## InBeLa3S7 (P63), calculated at 600 K
r2SCAN results
lattice thermal conductivity: 1.0 W/(m·K)
isotopically pure lattice thermal conductivity: 1.0 W/(m·K)
lattice thermal conductivity at a grain size of 100 nm: 0.86 W/(m·K)
lattice heat diffusivity: 0.60 mm²/s
constant-volume heat capacity: 1.73 MJ/(m³ K)
specific-heat-weighted anharmonic phonon linewidth in percent of frequency: 5.8

## WCa2SrN4 (Pmn21), calculated at 600 K
r2SCAN results
lattice thermal conductivity: 3.4 W/(m·K)
isotopically pure lattice thermal conductivity: 3.4 W/(m·K)
lattice thermal conductivity at a grain size of 100 nm: 2.6 W/(m·K)
lattice heat diffusivity: 1.5 mm²/s
constant-volume heat capacity: 2.19 MJ/(m³ K)
specific-heat-weighted anharmonic phonon linewidth in percent of frequency: 3.9

## trigonal rubidium hexafluorogermanate, calculated at 300 K
r2SCAN results
κL,a: 1.2 W/(m·K)
lattice thermal conductivity κl in the b direction: 1.2 W/(m·K)
LTC along the c-axis: 1.0 W/(m·K)

## NaGeO(AsO4) (C2/c), at 300 K
r2SCAN results
lattice thermal conductivity: 5.8 W/(m·K)
isotopically pure lattice thermal conductivity: 5.8 W/(m·K)
lattice thermal conductivity at a grain size of 100 nm: 4.3 W/(m·K)
lattice heat diffusivity: 2.1 mm²/s
constant-volume heat capacity: 2.72 MJ/(m³ K)
specific-heat-weighted anharmonic phonon linewidth in percent of frequency: 2.1